Computed values

| Formula | Space group | Theory | Result |
|---|---|---|---|
| monoclinic AuSbOS | P2$_1$ | r2SCAN | hole effective mass m$_h$* at 4° from [100] 1.5 m_0; hole effective mass along b 6.2 m_0; m$_h$* (4° from c*) 14 m_0 |
| AuNb2Te4 | P3m1 | r²SCAN+rVV10 | ΔH$_f$ -0.36 eV atom⁻¹ |
| tetragonal VMnAl | P4/nmm | r2SCAN | net magnetization 0.00 μ_B/atom |
| orthorhombic CsRb$_2$CaBr$_5$ | Immm | r²SCAN+rVV10 | mean Cs Bader volume 42.5 Å^3; mean Rb Bader volume 29.3 Å^3; mean Ca Bader volume 13.1 Å^3; mean Br Bader volume 43.9 Å^3 |